Relaxed structures from a DFT study of Fe on Si's site at the perfect 60° dislocation in Si (Fd-3m)

They can include metastable forms and reference structures, such as a clean host or a free molecule. Learned potentials proposed many of the starting structures, and made any amorphous part.

The defect in the dipole's cell (FeSi575, net moment 2 μB), relaxed in r2SCAN:
576
Lattice="18.2425 -18.9558 -1.0481 21.6862 18.9558 0.6063 0 0 15.3992" pbc="T T T"
Si 17.627 -2.763 -0.058
Si 23.794 -0.429 -0.142
Si 25.923 0.409 -0.121
Si 19.809 -16.203 -0.005
Si 15.4 -15.431 0.016
Si 22.098 -15.402 0.013
Si 15.477 -3.599 0.004
Si 22.098 -3.573 -0.024
Si 24.305 -2.757 0.004
Si 15.616 -13.085 0.113
Si 22.269 -13.034 0.064
Si 17.827 -12.257 0.074
Si 24.544 -12.27 0.109
Si 17.881 -9.897 0.097
Si 24.592 -9.875 0.109
Si 20.093 -9.092 0.077
Si 13.496 -6.836 0.137
Si 20.042 -6.73 0.05
Si 26.842 -6.647 0.131
Si 15.638 -5.953 0.081
Si 22.254 -5.935 0.054
Si 11.297 -3.18 0.138
Si 13.532 -9.156 0.163
Si 26.849 -9.074 0.172
Si 29.094 -5.754 0.197
Si 29.092 -3.299 0.16
Si 11.332 -9.888 0.328
Si 31.527 -2.622 0.349
Si 10.892 -0.931 0.327
Si 32.194 -0.304 0.436
Si 9.126 -6.149 0.47
Si 38.784 -0.427 0.5
Si 34.467 0.406 0.498
Si 6.913 -6.797 0.588
Si 9.142 -3.862 0.579
Si 34.83 2.755 0.643
Si 4.99 -2.747 0.748
Si 30.721 3.83 0.89
Si 33.006 6.761 0.864
Si 5.432 -0.411 0.961
Si 7.708 0.311 1.034
Si 1.136 0.408 0.963
Si 30.791 6.116 0.988
Si 8.4 2.62 1.131
Si 28.6 9.849 1.117
Si 10.846 3.29 1.344
Si 10.844 5.744 1.299
Si 26.483 6.721 1.266
Si 13.089 9.061 1.321
Si 26.422 9.062 1.267
Si 24.307 13.059 1.339
Si 29.037 0.857 1.397
Si 28.598 3.111 1.442
Si 17.685 5.91 1.439
Si 24.311 5.919 1.397
Si 13.098 6.634 1.365
Si 19.897 6.705 1.437
Si 19.843 9.069 1.402
Si 15.346 9.862 1.377
Si 22.055 9.871 1.374
Si 22.1 12.231 1.39
Si 15.39 12.258 1.372
Si 17.665 13.02 1.41
Si 24.459 15.412 1.41
Si 15.632 2.726 1.502
Si 17.843 3.545 1.525
Si 24.464 3.571 1.512
Si 17.827 15.389 1.455
Si 20.114 16.185 1.468
Si 22.314 2.739 1.564
Si 13.977 -0.458 1.675
Si 20.528 -0.419 1.747
Si 16.117 0.387 1.67
Si 27.134 -0.332 1.843
Si 22.7 0.396 1.768
Si 16.469 -16.234 1.923
Si 18.722 -15.403 1.919
Si 18.753 -3.572 1.884
Si 14.377 -2.809 1.924
Si 20.937 -2.766 1.879
Si 18.917 -13.044 1.987
Si 21.159 -12.243 1.988
Si 21.213 -9.875 2.002
Si 16.791 -9.1 2.028
Si 23.452 -9.087 2.024
Si 16.735 -6.747 2.007
Si 23.413 -6.709 1.991
Si 18.919 -5.932 1.967
Si 25.647 -5.896 2.034
Si 12.364 -3.907 2.041
Si 25.532 -3.515 1.962
Si 27.772 -2.633 2.031
Si 14.569 -12.263 2.051
Si 14.607 -9.927 2.083
Si 27.974 -9.921 2.115
Si 30.229 -6.618 2.144
Si 12.434 -6.189 2.114
Si 32.518 -5.877 2.244
Si 10.233 -9.164 2.292
Si 32.637 -3.487 2.278
Si 34.983 -2.757 2.338
Si 31.211 0.684 2.324
Si 10.229 -6.864 2.356
Si 35.482 -0.422 2.419
Si 37.752 0.38 2.439
Si 5.867 -5.97 2.535
Si 8.125 -2.953 2.539
Si 5.939 -3.641 2.638
Si 33.94 3.615 2.642
Si 31.742 2.933 2.73
Si 10.846 -0.895 2.773
Si 34.05 5.943 2.755
Si 2.184 -0.401 2.888
Si 4.472 0.406 2.928
Si 8.566 -0.67 2.954
Si 4.947 2.743 2.985
Si 29.707 6.829 2.961
Si 29.695 9.13 3.022
Si 7.296 3.466 3.056
Si 7.418 5.857 3.091
Si 27.542 6.046 3.237
Si 9.709 6.599 3.2
Si 11.964 9.903 3.227
Si 25.328 9.897 3.191
Si 25.354 12.232 3.237
Si 12.157 2.626 3.326
Si 14.293 5.877 3.312
Si 23.205 6.721 3.32
Si 16.487 9.071 3.312
Si 23.146 9.073 3.291
Si 18.727 9.856 3.327
Si 18.775 12.226 3.332
Si 21.016 13.024 3.326
Si 14.409 3.495 3.394
Si 27.618 3.732 3.435
Si 21.018 5.912 3.368
Si 16.529 6.69 3.352
Si 21.189 15.386 3.381
Si 23.432 16.215 3.362
Si 12.691 0.306 3.503
Si 18.999 2.748 3.478
Si 25.543 2.787 3.467
Si 21.182 3.554 3.468
Si 17.22 -0.424 3.641
Si 19.382 0.399 3.643
Si 23.898 -0.4 3.722
Si 19.801 -16.2 3.835
Si 22.104 -3.56 3.826
Si 17.635 -2.767 3.8
Si 26.056 0.476 3.751
Si 15.461 -15.434 3.88
Si 22.089 -15.397 3.857
Si 22.265 -13.031 3.912
Si 17.837 -12.254 3.924
Si 17.886 -9.893 3.946
Si 20.098 -9.088 3.926
Si 20.047 -6.723 3.897
Si 15.64 -5.956 3.937
Si 22.259 -5.927 3.902
Si 15.488 -3.601 3.851
Si 11.222 -2.997 3.851
Si 24.317 -2.746 3.857
Si 15.627 -13.079 3.955
Si 24.541 -12.269 3.956
Si 24.59 -9.877 3.958
Si 13.543 -9.182 4.042
Si 26.847 -9.079 4.021
Si 13.512 -6.871 4.041
Si 26.837 -6.655 3.98
Si 29.089 -5.768 4.044
Si 29.078 -3.321 4.002
Si 11.338 -9.904 4.182
Si 31.508 -2.651 4.195
Si 32.092 -0.325 4.244
Si 9.137 -6.094 4.308
Si 34.419 0.403 4.331
Si 6.923 -6.752 4.433
Si 9.137 -3.796 4.404
Si 38.795 -0.431 4.352
Si 34.923 2.732 4.529
Si 5.013 -2.748 4.609
Si 30.795 3.783 4.732
Si 33.014 6.744 4.716
Si 5.529 -0.422 4.85
Si 1.125 0.413 4.806
Si 30.802 6.082 4.84
Si 7.875 0.29 4.97
Si 8.43 2.627 4.99
Si 28.599 9.896 4.968
Si 26.421 6.867 5.12
Si 26.394 9.173 5.119
Si 10.859 3.299 5.202
Si 10.849 5.749 5.153
Si 24.299 5.941 5.25
Si 13.102 6.636 5.217
Si 13.091 9.061 5.171
Si 15.348 9.86 5.228
Si 22.059 9.872 5.226
Si 22.102 12.233 5.242
Si 15.394 12.253 5.224
Si 24.315 13.048 5.191
Si 28.725 2.984 5.345
Si 17.685 5.909 5.293
Si 19.901 6.704 5.292
Si 19.845 9.069 5.254
Si 17.668 13.016 5.26
Si 17.833 15.383 5.304
Si 24.474 15.407 5.268
Si 20.116 16.182 5.315
Si 15.628 2.729 5.357
Si 22.302 2.753 5.416
Si 17.848 3.543 5.389
Si 24.445 3.588 5.375
Si 13.847 -0.498 5.5
Si 16.014 0.379 5.509
Si 20.545 -0.415 5.581
Si 22.705 0.41 5.588
Si 18.761 -3.571 5.739
Si 20.943 -2.761 5.731
Si 27.239 -0.324 5.722
Si 16.51 -16.237 5.788
Si 18.749 -15.405 5.779
Si 18.923 -13.044 5.84
Si 21.163 -12.242 5.841
Si 23.414 -6.706 5.842
Si 18.93 -5.929 5.819
Si 12.294 -3.732 5.805
Si 25.538 -3.51 5.813
Si 14.381 -2.807 5.763
Si 14.597 -12.273 5.906
Si 14.631 -9.947 5.942
Si 21.215 -9.873 5.854
Si 16.802 -9.094 5.879
Si 23.454 -9.086 5.875
Si 16.747 -6.74 5.858
Si 12.389 -6.058 5.93
Si 25.649 -5.893 5.885
Si 27.786 -2.642 5.88
Si 27.974 -9.919 5.966
Si 30.229 -6.617 5.995
Si 10.243 -9.137 6.128
Si 32.52 -5.878 6.094
Si 32.642 -3.49 6.126
Si 10.224 -6.836 6.194
Si 34.988 -2.762 6.185
Si 35.472 -0.427 6.248
Si 31.368 0.651 6.232
Si 37.754 0.38 6.281
Si 5.88 -5.947 6.392
Si 8.186 -2.945 6.412
Si 29.089 0.886 6.417
Si 5.981 -3.62 6.502
Si 34.01 3.627 6.5
Si 31.829 2.937 6.577
Si 34.078 5.953 6.606
Si 2.159 -0.4 6.721
Si 4.429 0.415 6.74
Si 4.936 2.747 6.827
Si 29.713 6.86 6.788
Si 8.768 -0.721 6.911
Si 7.29 3.479 6.896
Si 7.415 5.865 6.937
Si 29.704 9.159 6.856
Si 27.51 6.186 7.038
Si 9.707 6.603 7.049
Si 27.585 3.907 7.135
Si 23.149 9.083 7.149
Si 11.964 9.904 7.078
Si 25.329 9.918 7.078
Si 25.363 12.252 7.107
Si 12.157 2.597 7.184
Si 14.4 3.487 7.247
Si 14.289 5.872 7.165
Si 21.028 5.915 7.227
Si 16.525 6.688 7.204
Si 23.212 6.729 7.183
Si 16.485 9.069 7.163
Si 18.725 9.857 7.178
Si 18.773 12.226 7.185
Si 21.013 13.024 7.177
Si 21.18 15.385 7.232
Si 23.42 16.213 7.205
Si 19.028 2.754 7.343
Si 25.58 2.802 7.295
Si 21.222 3.558 7.348
Si 12.755 0.283 7.428
Si 17.226 -0.413 7.459
Si 23.83 -0.397 7.549
Si 19.404 0.404 7.478
Si 17.632 -2.756 7.644
Si 25.969 0.449 7.555
Si 19.808 -16.205 7.702
Si 15.493 -15.434 7.74
Si 22.097 -15.404 7.717
Si 15.482 -3.591 7.706
Si 22.109 -3.556 7.677
Si 24.318 -2.735 7.702
Si 15.64 -13.081 7.815
Si 22.268 -13.035 7.766
Si 24.544 -12.271 7.811
Si 17.844 -12.25 7.776
Si 17.891 -9.889 7.798
Si 24.592 -9.876 7.81
Si 20.101 -9.084 7.778
Si 13.504 -6.825 7.835
Si 20.05 -6.72 7.751
Si 26.842 -6.648 7.831
Si 15.645 -5.944 7.782
Si 22.261 -5.922 7.754
Si 11.3 -3.171 7.837
Si 13.546 -9.143 7.86
Si 26.849 -9.075 7.873
Si 29.096 -5.759 7.896
Si 29.096 -3.305 7.854
Si 11.347 -9.869 8.023
Si 31.537 -2.64 8.048
Si 10.892 -0.924 8.027
Si 32.225 -0.333 8.147
Si 9.13 -6.133 8.168
Si 38.784 -0.427 8.214
Si 34.5 0.393 8.207
Si 6.913 -6.766 8.286
Si 9.145 -3.85 8.278
Si 4.989 -2.747 8.448
Si 34.968 2.727 8.383
Si 30.806 3.858 8.504
Si 33.033 6.782 8.549
Si 5.429 -0.411 8.662
Si 7.705 0.31 8.733
Si 1.137 0.406 8.67
Si 30.821 6.144 8.668
Si 8.395 2.62 8.829
Si 28.597 9.89 8.813
Si 29.042 0.955 8.857
Si 28.662 3.212 9.034
Si 10.842 3.291 9.043
Si 10.842 5.744 8.999
Si 26.453 6.833 9.016
Si 13.089 9.061 9.022
Si 26.405 9.146 8.996
Si 24.306 13.06 9.047
Si 17.686 5.914 9.142
Si 24.321 5.938 9.108
Si 13.097 6.635 9.066
Si 19.899 6.709 9.142
Si 19.843 9.072 9.105
Si 15.347 9.861 9.08
Si 22.055 9.875 9.079
Si 22.099 12.234 9.093
Si 15.392 12.256 9.078
Si 17.666 13.019 9.114
Si 24.457 15.413 9.114
Si 15.632 2.729 9.205
Si 17.843 3.549 9.232
Si 17.829 15.389 9.162
Si 20.116 16.185 9.171
Si 22.393 2.763 9.295
Si 24.569 3.595 9.262
Si 13.978 -0.452 9.377
Si 20.558 -0.402 9.448
Si 16.117 0.392 9.373
Si 27.207 -0.277 9.499
Si 22.74 0.415 9.471
Si 18.739 -15.402 9.641
Si 18.764 -3.56 9.585
Si 14.38 -2.801 9.625
Si 20.95 -2.751 9.581
Si 16.495 -16.238 9.665
Si 18.922 -13.041 9.694
Si 14.585 -12.253 9.747
Si 21.163 -12.238 9.692
Si 21.218 -9.869 9.704
Si 16.799 -9.092 9.728
Si 23.457 -9.078 9.725
Si 16.742 -6.738 9.708
Si 23.422 -6.696 9.691
Si 18.927 -5.921 9.668
Si 25.657 -5.877 9.732
Si 12.368 -3.897 9.741
Si 25.552 -3.489 9.658
Si 27.793 -2.597 9.717
Si 14.616 -9.917 9.782
Si 27.974 -9.92 9.816
Si 30.228 -6.616 9.847
Si 12.443 -6.177 9.813
Si 10.249 -9.136 9.983
Si 32.517 -5.877 9.95
Si 32.633 -3.488 9.987
Si 34.979 -2.759 10.046
Si 31.164 0.718 9.954
Si 10.238 -6.842 10.054
Si 35.468 -0.424 10.147
Si 5.866 -5.963 10.243
Si 8.125 -2.951 10.241
Si 37.746 0.38 10.156
Si 5.938 -3.637 10.341
Si 31.811 2.942 10.328
Si 34.001 3.629 10.317
Si 34.068 5.957 10.44
Si 10.844 -0.894 10.473
Si 2.185 -0.402 10.594
Si 4.473 0.404 10.632
Si 29.726 6.897 10.624
Si 8.565 -0.668 10.654
Si 4.946 2.742 10.689
Si 29.708 9.185 10.707
Si 7.295 3.465 10.758
Si 7.418 5.856 10.792
Si 27.582 6.082 10.909
Si 9.708 6.599 10.9
Si 11.963 9.904 10.928
Si 25.323 9.915 10.931
Si 12.152 2.626 11.025
Si 14.29 5.877 11.012
Si 23.209 6.722 11.03
Si 16.486 9.071 11.014
Si 23.146 9.076 10.997
Si 18.725 9.858 11.029
Si 18.775 12.226 11.036
Si 25.351 12.246 10.958
Si 21.016 13.025 11.029
Si 14.402 3.495 11.092
Si 21.023 5.914 11.073
Si 16.526 6.691 11.053
Si 21.189 15.386 11.085
Si 23.433 16.215 11.067
Si 12.689 0.306 11.204
Si 19.014 2.75 11.176
Si 25.779 2.859 11.215
Si 21.202 3.557 11.17
Si 27.935 3.799 11.162
Si 17.227 -0.421 11.338
Si 19.392 0.402 11.339
Si 23.966 -0.361 11.416
Si 26.143 0.527 11.438
Si 22.124 -3.539 11.525
Si 17.637 -2.765 11.499
Si 19.809 -16.199 11.552
Si 15.426 -15.432 11.597
Si 22.095 -15.395 11.565
Si 22.268 -13.03 11.615
Si 17.832 -12.253 11.627
Si 17.887 -9.89 11.648
Si 20.1 -9.081 11.627
Si 20.055 -6.713 11.597
Si 15.642 -5.954 11.637
Si 22.27 -5.911 11.602
Si 15.49 -3.599 11.55
Si 11.221 -2.996 11.552
Si 24.343 -2.716 11.555
Si 15.618 -13.078 11.659
Si 24.542 -12.266 11.657
Si 24.592 -9.873 11.658
Si 13.543 -9.178 11.739
Si 26.848 -9.074 11.721
Si 13.513 -6.868 11.74
Si 26.839 -6.647 11.679
Si 29.087 -5.757 11.744
Si 29.078 -3.304 11.699
Si 11.335 -9.893 11.874
Si 31.49 -2.628 11.891
Si 31.985 -0.276 11.932
Si 9.137 -6.096 12.01
Si 34.349 0.417 12.034
Si 6.924 -6.756 12.137
Si 9.136 -3.797 12.106
Si 38.794 -0.432 12.061
Si 34.867 2.743 12.249
Si 30.703 3.857 12.172
Si 5.015 -2.749 12.315
Si 33.024 6.757 12.397
Si 1.125 0.415 12.511
Si 30.804 6.129 12.5
Si 5.533 -0.424 12.553
Si 7.877 0.289 12.672
Si 8.431 2.626 12.691
Si 28.604 9.892 12.67
Si 26.465 6.81 12.835
Si 26.414 9.131 12.832
Si 10.858 3.298 12.902
Si 10.849 5.748 12.853
Si 24.32 5.933 12.949
Si 13.1 6.637 12.917
Si 13.09 9.062 12.872
Si 15.346 9.861 12.93
Si 22.056 9.872 12.928
Si 22.102 12.233 12.945
Si 15.392 12.254 12.928
Si 24.313 13.054 12.905
Si 15.621 2.725 13.05
Fe 28.914 2.806 13.034
Si 17.682 5.907 12.991
Si 19.897 6.703 12.991
Si 19.843 9.068 12.955
Si 17.666 13.015 12.963
Si 17.83 15.382 13.009
Si 24.474 15.41 12.976
Si 20.114 16.182 13.019
Si 22.346 2.753 13.098
Si 17.84 3.54 13.077
Si 24.506 3.58 13.059
Si 13.845 -0.503 13.198
Si 16.012 0.376 13.204
Si 20.559 -0.413 13.272
Si 22.726 0.408 13.277
Si 18.763 -3.572 13.436
Si 20.946 -2.761 13.428
Si 16.482 -16.233 13.496
Si 18.732 -15.403 13.484
Si 18.918 -13.043 13.542
Si 21.16 -12.24 13.541
Si 23.421 -6.697 13.541
Si 18.928 -5.931 13.518
Si 12.289 -3.741 13.505
Si 25.554 -3.486 13.514
Si 14.377 -2.813 13.462
Si 27.25 -0.271 13.455
Si 14.569 -12.284 13.605
Si 14.617 -9.955 13.642
Si 21.216 -9.87 13.553
Si 16.792 -9.101 13.579
Si 23.456 -9.079 13.573
Si 16.744 -6.744 13.557
Si 12.382 -6.068 13.631
Si 25.658 -5.876 13.584
Si 27.806 -2.603 13.585
Si 27.975 -9.916 13.665
Si 30.227 -6.61 13.694
Si 10.232 -9.16 13.829
Si 32.515 -5.865 13.791
Si 32.63 -3.471 13.822
Si 10.217 -6.854 13.894
Si 34.978 -2.753 13.884
Si 35.439 -0.414 13.939
Si 31.247 0.687 13.943
Si 37.733 0.384 13.977
Si 5.884 -5.959 14.098
Si 8.187 -2.95 14.114
Si 5.983 -3.629 14.205
Si 31.524 2.99 14.215
Si 33.801 3.639 14.151
Si 34.038 5.95 14.305
Si 2.164 -0.398 14.421
Si 4.434 0.416 14.44
Si 28.995 0.936 14.422
Si 4.946 2.747 14.529
Si 29.706 6.81 14.481
Si 8.769 -0.726 14.612
Si 7.296 3.48 14.598
Si 7.417 5.867 14.637
Si 29.696 9.117 14.553
Si 27.563 5.955 14.693
Si 9.708 6.606 14.749
Si 27.674 3.604 14.792
Si 23.152 9.075 14.844
Si 11.963 9.908 14.777
Si 25.339 9.893 14.777
Si 25.369 12.234 14.808
Si 12.156 2.593 14.883
Si 14.399 3.484 14.944
Si 14.287 5.869 14.864
Si 21.027 5.911 14.92
Si 16.523 6.686 14.902
Si 23.213 6.721 14.873
Si 16.483 9.066 14.863
Si 18.722 9.855 14.877
Si 18.772 12.223 14.885
Si 21.011 13.022 14.877
Si 21.181 15.382 14.931
Si 23.418 16.218 14.907
Si 19.015 2.747 15.021
Si 25.558 2.753 15.007
Si 21.205 3.551 15.011
Si 12.755 0.278 15.126
Si 17.223 -0.419 15.152
Si 19.401 0.398 15.167
